DFT results

Task: estimate the r2SCAN molecular dynamics result for the recoil ejection of Hf from the surface of clean amorphous HfO<sub>2</sub> after replacing O with 2 Br at 0.8 nm⁻² (kick along the outward normal to the Hf atom, which has 5 Hf-O and 1 Hf-Br bonds to the surface and lies 1.65 Å below the highest atom, 1.19 nm² cell at 0 K, one trajectory after a recoil of 19.2 eV, the departing fragment being the kicked atoms with any ligands that hung on them, less any that have broken away) (remark: a learned potential made the glass).
Answer: magnetic moment within the departing fragment's atomic spheres at 109.49 fs 0.00 Bohr magnetons, magnetic moment within the departing fragment's atomic spheres at 145.04 fs 0.00 Bohr magnetons, magnetic moment within the departing fragment's atomic spheres at 184.38 fs 0.00 Bohr magnetons, magnetic moment within the departing fragment's atomic spheres at 212.8 fs 0.00 Bohr magnetons, magnetic moment within the departing fragment's atomic spheres at 244.82 fs 0.01 Bohr magnetons and magnetic moment within the departing fragment's atomic spheres at 286.74 fs 0.04 Bohr magnetons